Simulation summary

PBE+D3(BJ) run on ordered AlSe0.5S0.5 in P63mc, free-standing 2D crystal, number of layers: 3 finished: m_h* (harmonic average over directions) = 5.411 m_0
GGA-PBEsol run on Cd4Zn4Se3Te5 in Pm finished: m_h* (harmonic average over directions) = 0.164 m_0
GLLB-SC run on WSeTe in Pnnm, free-standing 2D crystal, number of layers: 2 finished: m_h* (harmonic average over directions) = 0.444 m_0
AM05 run on ordered Mg0.5Zn0.5Se in P3m1 finished: m_h* (harmonic average over directions) = 0.354 m_0
PBE+D3(BJ) run on cubic CsPbCl3 finished: m_h* (harmonic average over directions) = 0.198 m_0
GGA-PBE run on Sn2ZrPtS4Se4, sheet finished: m_h* (harmonic average over directions) = 0.424 m_0
r²SCAN+D3(BJ) run on HfPtS4 in P2/m, sheet, 2 layers (remark: doubtful: the cells may differ in a second way, such as a distortion that only some of them made, so their differences needn't come from the stated change) finished: m_h* (harmonic average over directions) = 0.625 m_0
PBEsol+D3 run on brucite MgH2O2 in P-3m1 finished: m_h* (harmonic average over directions) = 1.196 m_0